Calculated properties

Calculations on As substituting for P (next to 3 Mo and 3 Ta) in TaNbMo4P6 (P-6m2) (1 in 18) with r²SCAN+SOC yield a density of states within about 0.4 eV of the Fermi level of 0.431 states/eV per atom.
With MS-B86bl, we obtain for the point defect Si$_{\mathrm{Ga}}$ in GaIn$_2$As$_2$Sb (P-3m1, No. 164) (1/4 substitution) (remark: doubtful: it includes the strain energy of another functional's geometry) a substitution energy of 0.52 eV.
Calculations on Sn$_3$Ge$_2$Si (100) (I-4m2, No. 119) (hydrogen-terminated film, 4.3 Å thick) with PBEsol yield an ionization energy of 4.90 eV.
Calculations on the neutral point defect Co$_{\mathrm{Si}}$ in CoTiSi (P4/nmm, No. 129) (24-atom supercell, referenced to the pure elements) with HSE06 (remark: doubtful: it includes the strain energy of another functional's geometry) yield a formation energy of 3.53 eV.
Calculations on Ag$_2$K$_3$F$_7$ (Ccce, No. 68) with vdW-DF-cx yield a density of states within about 0.4 eV of the Fermi level of 0.257 states/eV per atom.
With vdW-DF3-opt1, we obtain for Pt$_3$Nb$_2$ (Immm, No. 71) a density of states within about 0.2 eV of the Fermi level of 0.607 states/eV per atom.
With HSE06, we obtain for AuGaGeSe4 (C2) an electron effective mass of 0.15 electron masses.
With r2SCAN, we obtain for the (110) surface of RhZnSb (F-43m) (4.3 Å film) a mean distance to the nearest neighbour of 2.461 Å, a distance between the film's outermost nuclei of 2.440 Å and a shortest distance between two atoms of 2.401 Å.
With r2SCAN, we obtain for the neutral point defect V$_{\mathrm{Au}}$ (site 3 of 3) in Au$_5$Hf$_3$ (P4/mmm, No. 123) (32-atom cell, Au-rich growth conditions) a formation energy of 1.50 eV.
With r²SCAN+D3(BJ), we obtain for the (110) surface of Rb2NaRhF6 (Fm-3m) (12.0 Å film) an electron affinity of 3.40 eV.
With optB88-vdW, we obtain for the point defect Au$_{\mathrm{Co}}$ (site 1 of 3) in NiCo$_3$P$_4$ (Pm, No. 6) (1/12 substitution) a density of states within about 0.4 eV of the Fermi level of 0.565 states/eV per atom.
Calculations on SbAsTe$_3$ (Pnma, No. 62) with PET-OMAD-S+D3(BJ) (machine-learned potential) yield a lowest optical phonon at the zone centre (negative if imaginary) of 24.15 cm⁻¹.